Simulation summary

We ran transition-state theory on optB88-vdW//r2SCAN+rVV10 (no better than guessing on published processes) on the initial uptake of (benzene)(1,3-cyclohexadiene)ruthenium after the inhibitor aniline (100 Pa; a full layer wherever it stays) on pristine TiN(100) compared to amorphous Si3N4 bearing NH2 (4.3 nm⁻²) and NH (4.3 nm⁻²) (precursor at 10 Pa) (remark: r2SCAN+rVV10 missed its lab check on sticking probabilities; first steps on ideal surfaces, not a film's selectivity; one patch of a glass that a learned potential made; the limits are for a further step that takes 1 s or no time; the slab has a lower form; this approach missed its lab check on selectivity; uptake on Si3N4 may be too low; uptake on TiN(100) may be too low) and found that its lower bound of log10 of the TiN(100)-to-Si3N4 uptake-rate ratio at 150 °C is -51.3, its lower bound of log10 of the TiN(100)-to-Si3N4 uptake-rate ratio at 250 °C is -41.5, its lower bound of log10 of the TiN(100)-to-Si3N4 uptake-rate ratio at 350 °C is -34.9, its upper limit of lg(R_TiN(100)/R_Si3N4) at T = 150 °C is -45.9, its upper limit of lg(R_TiN(100)/R_Si3N4) at T = 250 °C is -34.4 and its upper limit of lg(R_TiN(100)/R_Si3N4) at T = 350 °C is -27.5.